When the reaction Al(CH3)2* + F* + CH4(g) → Al(CH3)3* + HF(g) at a top Al atom (originally bonded to 5 F) on α-AlF3 (11-20) surface (1.39 nm² surface cell) is calculated with RPBE//r2SCAN+rVV10 (remark: not checked against measurements; a state may be metastable; includes a rearrangement of the surface), the ligand uptake energy (negative = exothermic) is 2.65 eV.
When the reaction Al* + F* + H2(g) → AlH* + HF(g) at a top Al atom (originally bonded to 3 F and 3 O) on fluorinated α-Al2O3(0001) with 10.2 F/nm² (rebuilt surface, 1.37 nm² simulation cell) is calculated with rev-vdW-DF2//r2SCAN+rVV10 (remark: not checked against measurements; a state may be metastable; the starting site has a lower form; the surface has many rebuilt forms, and lower ones may exist), the ligand uptake energy (negative = exothermic) is 1.71 eV.
When the reaction Hf* + HCOOH(g) → Hf(HCOO)* + H* (on O) at a top Hf atom (originally bonded to 5 O) on bare amorphous HfO2 (1.19 nm² cell) is calculated with rev-vdW-DF2//r2SCAN+rVV10 (remark: not checked against measurements; one patch of a glass that a learned potential made), the ligand uptake energy (negative = exothermic) is -2.49 eV.
When the reaction Zr(Me2amd)2* + F* + H(Me2amd)(g) → Zr(Me2amd)3* + HF(g) (Me2amd = N,N'-dimethylacetamidinate) at the added Zr atom (originally bonded to 6 F) on β-ZrF4(100) with one extra ZrF4 unit (1.54 nm² surface cell) is calculated with RPBE//r2SCAN+rVV10 (remark: not checked against measurements; a state may be metastable), the ligand uptake energy (negative = exothermic) is 1.06 eV.
We ran rev-vdW-DF2//r2SCAN+rVV10 on the reaction Zr(Me2amd)* + F* + H(Me2amd)(g) → Zr(Me2amd)2* + HF(g) (Me2amd = N,N'-dimethylacetamidinate) at a top Zr atom (originally bonded to 6 F) on β-ZrF4(100) (1.54 nm² cell) (remark: not checked against measurements; a state may be metastable) and found that its ligand uptake energy (negative = exothermic) is 0.51 eV.